First-principles data

r²SCAN predicts that orthorhombic Sn₅La₂Ca (Cmcm) has a mean Bader effective charge Q_B of Ca of 1.34 e, a mean Bader effective charge Q_B of La of 1.34 e and a mean Bader effective charge Q_B of Sn of -0.80 e.
r²SCAN gives rhombohedral Zn₅Ag₂ (R3̄m) an intraband plasma frequency of 8.28 eV, a square root of the mean-square Fermi velocity of 14.0 ×10⁵ m/s, a ρλ of 10.4 ×10⁻¹⁶ Ω m², a lowest free-carrier plasma energy of 7.72 eV, a maximum plasma frequency of 8.55 eV and a ρλ along the most favorable axis of 9.92 ×10⁻¹⁶ Ω m².